Compound & System & Method & Remark & E_ads for reactive adsorption from the gas phase (negative if exothermic) [eV] \\
\hline
GaEt3 adsorbed on bare Si(100), with buckled dimers (p(2×2)) & coverage 0.85 per nm², reacted: split into GaC4H10 (on Si) and C2H5 (on Si), 1 Ga-C bond opened & rev-vdW-DF2//r2SCAN+rVV10 & the same calculation in r2SCAN+rVV10 missed its lab check; other products may be lower & -2.93 \\
SiH2 on α-cristobalite SiO2(101) with 2.4 trimethylsiloxy and 2.4 OH groups per nm² & coverage 0.61 per nm², reacted: SiCH5 (with CH3 from the surface, on Si) & RPBE-D3//r2SCAN+rVV10 & not checked against measurements; one of several forms of this termination; other products may be lower & -2.45 \\